Simulation summary

When HfCl4 adsorbed on a full inhibitor layer of 1,2-ethanedithiol (bound by ethanedithiol → C2H5S2* + ½ H2; 3.2 per nm²), less one molecule per cell, on Ru(0001) (clean surface) (A = 1.57 nm², P = 10 Pa) is calculated with transition-state theory on r2SCAN+rVV10 (remark: not checked against measurements; with estimated vibrations), the log10 of the equilibrium site occupancy (fraction of sites) by the intact molecule at 250 °C, neglecting reactions is 0.0.